orthorhombic Ba2AgSb (space group #38) by r2SCAN+rVV10 -> average volume of barium atoms by Bader partitioning 31.7 Å3, average volume of silver atoms by Bader partitioning 38.3 Å3, average volume of antimony atoms by Bader partitioning 46.9 Å3
triclinic La3Fe2Ru4 (space group #2) by DFT (r2SCAN) -> average volume of lanthanum atoms by Bader partitioning 19.7 Å3, average volume of iron atoms by Bader partitioning 14.3 Å3, average volume of ruthenium atoms by Bader partitioning 19.9 Å3
triclinic TiV7O12 (space group #1) by r2SCAN+U -> average volume of titanium atoms by Bader partitioning 7.0 Å3, average volume of vanadium atoms by Bader partitioning 8.1 Å3, average volume of oxygen atoms by Bader partitioning 11.7 Å3
orthorhombic CaZn10In (space group #47) by DFT (r2SCAN) -> average volume of calcium atoms by Bader partitioning 14.0 Å3, average volume of zinc atoms by Bader partitioning 16.6 Å3, average volume of indium atoms by Bader partitioning 24.0 Å3
monoclinic NaCr3V2Se8 (space group #12) by DFT (r2SCAN) -> average volume of sodium atoms by Bader partitioning 11.9 Å3, average volume of chromium atoms by Bader partitioning 10.7 Å3, average volume of vanadium atoms by Bader partitioning 10.6 Å3, average volume of selenium atoms by Bader partitioning 28.8 Å3
tetragonal RbGeBr2Cl (space group #123) by r2SCAN+rVV10 -> average volume of rubidium atoms by Bader partitioning 30.8 Å3, average volume of germanium atoms by Bader partitioning 16.0 Å3, average volume of bromine atoms by Bader partitioning 37.6 Å3, average volume of chlorine atoms by Bader partitioning 32.4 Å3
monoclinic SrFe2Cl8 (space group #15) by r2SCAN+U+rVV10 -> average volume of strontium atoms by Bader partitioning 19.1 Å3, average volume of iron atoms by Bader partitioning 11.1 Å3, average volume of chlorine atoms by Bader partitioning 32.9 Å3
triclinic MgMn2(PO4)2 (space group #2) by r2SCAN+U -> average volume of magnesium atoms by Bader partitioning 4.9 Å3, average volume of manganese atoms by Bader partitioning 11.5 Å3, average volume of phosphorus atoms by Bader partitioning 2.8 Å3, average volume of oxygen atoms by Bader partitioning 15.3 Å3
La2Ga2Al5 (space group P4/mmm) by DFT (r2SCAN) -> average volume of lanthanum atoms by Bader partitioning 22.8 Å3, average volume of gallium atoms by Bader partitioning 25.8 Å3, average volume of aluminum atoms by Bader partitioning 18.5 Å3
monoclinic Ba3SrY8Cu4O20 (space group #6) by r2SCAN+U -> average volume of barium atoms by Bader partitioning 22.7 Å3, average volume of strontium atoms by Bader partitioning 17.7 Å3, average volume of yttrium atoms by Bader partitioning 12.0 Å3, average volume of copper atoms by Bader partitioning 9.8 Å3, average volume of oxygen atoms by Bader partitioning 13.4 Å3
tetragonal TaNi5Zn4 (space group #123) by DFT (r2SCAN) -> average volume of tantalum atoms by Bader partitioning 14.0 Å3, average volume of nickel atoms by Bader partitioning 12.4 Å3, average volume of zinc atoms by Bader partitioning 11.2 Å3
orthorhombic La2ZnO4 (space group #62) by DFT (r2SCAN) -> average volume of lanthanum atoms by Bader partitioning 19.5 Å3, average volume of zinc atoms by Bader partitioning 15.6 Å3, average volume of oxygen atoms by Bader partitioning 16.5 Å3
tetragonal Ti5VFe4 (space group #123) by DFT (r2SCAN) -> average volume of titanium atoms by Bader partitioning 10.0 Å3, average volume of vanadium atoms by Bader partitioning 16.7 Å3, average volume of iron atoms by Bader partitioning 16.6 Å3
(H3O)SO3F (space group Pnma) by r2SCAN+rVV10 -> average volume of hydrogen atoms by Bader partitioning 1.3 Å3, average volume of sulfur atoms by Bader partitioning 3.5 Å3, average volume of oxygen atoms by Bader partitioning 16.4 Å3, average volume of fluorine atoms by Bader partitioning 14.7 Å3
trigonal Cs2Na12S7 (space group #147) by DFT (r2SCAN) -> average volume of cesium atoms by Bader partitioning 37.9 Å3, average volume of sodium atoms by Bader partitioning 10.2 Å3, average volume of sulfur atoms by Bader partitioning 43.5 Å3
hexagonal LaYSc6 (space group #187) by DFT (r2SCAN) -> average volume of lanthanum atoms by Bader partitioning 33.1 Å3, average volume of yttrium atoms by Bader partitioning 24.9 Å3, average volume of scandium atoms by Bader partitioning 25.9 Å3
orthorhombic SrAgZn2Al (space group #44) by DFT (r2SCAN) -> average volume of strontium atoms by Bader partitioning 19.5 Å3, average volume of silver atoms by Bader partitioning 28.0 Å3, average volume of zinc atoms by Bader partitioning 21.0 Å3, average volume of aluminum atoms by Bader partitioning 16.1 Å3
tetragonal Ac3PN5 (space group #140) by DFT (r2SCAN) -> average volume of actinium atoms by Bader partitioning 21.1 Å3, average volume of phosphorus atoms by Bader partitioning 3.7 Å3, average volume of nitrogen atoms by Bader partitioning 15.2 Å3
SrCa3Zn8 (space group P3m1) by DFT (r2SCAN) -> average volume of strontium atoms by Bader partitioning 19.1 Å3, average volume of calcium atoms by Bader partitioning 14.8 Å3, average volume of zinc atoms by Bader partitioning 22.3 Å3
monoclinic Sr3Ag4Ga2 (space group #12) by DFT (r2SCAN) -> average volume of strontium atoms by Bader partitioning 20.5 Å3, average volume of silver atoms by Bader partitioning 29.9 Å3, average volume of gallium atoms by Bader partitioning 24.9 Å3
tetragonal Ca5AgZn2 (space group #140) by DFT (r2SCAN) -> average volume of calcium atoms by Bader partitioning 18.2 Å3, average volume of silver atoms by Bader partitioning 59.6 Å3, average volume of zinc atoms by Bader partitioning 41.6 Å3
orthorhombic C8H24AuIP2 (space group #63) by r2SCAN+rVV10 -> average volume of gold atoms by Bader partitioning 24.1 Å3, average volume of carbon atoms by Bader partitioning 12.2 Å3, average volume of phosphorus atoms by Bader partitioning 10.1 Å3, average volume of hydrogen atoms by Bader partitioning 6.4 Å3, average volume of iodine atoms by Bader partitioning 53.4 Å3
monoclinic Mg4NF5 (space group #12) by DFT (r2SCAN) -> average volume of magnesium atoms by Bader partitioning 4.7 Å3, average volume of nitrogen atoms by Bader partitioning 17.2 Å3, average volume of fluorine atoms by Bader partitioning 15.2 Å3
CaB3O5(OH) (space group Pna21) by DFT (r2SCAN) -> average volume of calcium atoms by Bader partitioning 12.1 Å3, average volume of hydrogen atoms by Bader partitioning 1.8 Å3, average volume of boron atoms by Bader partitioning 1.3 Å3, average volume of oxygen atoms by Bader partitioning 14.1 Å3